orthorhombic Ge8SiC in Imm2, point defect Al_Si, 1 in every 5 substituted by r2SCAN+rVV10 => N(E) within ~0.4 eV of EF 0.098 states/eV per atom